Simulation summary

At the DFT (r2SCAN) level, cubic Ru2NbIn [Fm-3m] shows a permittivity at 633 nm (ε1) of 31 and a permittivity at 633 nm (ε2) of 28.
According to DFT (r2SCAN), monoclinic W3GaAl3Ge2 [C2] has a permittivity at 633 nm (ε1) of 13 and a permittivity at 633 nm (ε2) of 17.